Calculated properties

crystal & case & method & remark & result \\
\hline
GaSb & defect pair of a vacant Ga site and the H interstitial, charge -2, atom: Sb with 3 Ga at 2.63 to 2.64 Å, 2.3 Å from the defect & r²SCAN ΔSCF & such values missed their lab check, which had only other elements; one k-point can split like atoms by about 0.3 eV & Sb 3d core-level shift relative to the perfect crystal -0.93 eV; Sb 3d initial-state CLS vs. defect-free bulk -0.91 eV; ΔEB(Sb 3d) due to final-state effects (vs. the pristine host) -0.02 eV \\
clean (0001) surface of ruthenium & band of the skeletal bend at Mo bonded to five F and three Ru (mixed with the skeletal bend at Ru bonded to F and 9 Ru; one mode per cell) at the reacting site after the step MoF6 → MoF5* + F*, 1.0 nm² cell & r²SCAN+rVV10 & such values missed their lab check in r2SCAN+rVV10; the product may have lower forms & harmonic vibrational frequency 317 1/cm \\
C-doped AlSb (F-43m, 5.4×10²⁰ cm⁻³, 3.12% of Al sites substituted) & periodic array of neutral dopants, at the undoped r2SCAN+rVV10 lattice, no spin-orbit coupling & TASK on r²SCAN geometries & not checked against measurements & total magnetization per dopant atom 0.84 μ_B; μ(C) 0.11 μ_B; magnetic moment on the nearest neighbors of C 0.26 μ_B \\
the reaction AlCl3* → AlCl2* + Cl* on Al-terminated RuAl(100) precovered with 1.9 dmbd per nm² & 1.61 nm² cell, dmbd: 2,3-dimethylbutadiene & optB88-vdW//rev-vdW-DF2 & the same calculation in rev-vdW-DF2 missed its lab check on clean surfaces' barriers; the saddle has no imaginary mode on a rigid slab; the layer rearranges into a higher form than its reference, and a lower one may exist; the clean surface's cell may differ in width; the clean surface's value is doubtful & transition-state destabilisation relative to the clean surface, both energies referenced to the gas (positive = less stable) 0.50 eV \\